First-principles data

rhombohedral BaIrCl$_{6}$ in R$\bar{3}$m / SCAN / magnetization M: 0.13 μ_B/atom
rhombohedral RbCrSe$_{2}$ in R3m / HISS / magnetization M: 0.75 μ_B/atom
Ni3Ga in Pm-3m / PBEsol+SOC / magnetization M: 0.18 μ_B/atom; vs measured: Ni3Ga (Pm-3m): saturation moment per atom 0.029 μB (doped with 0.1 at.% Fe; printed per Fe atom, magnetization)
Sm3CoSn in Pm-3m / r2SCAN (remark: doubtful) / magnetization M: 3.39 μ_B/atom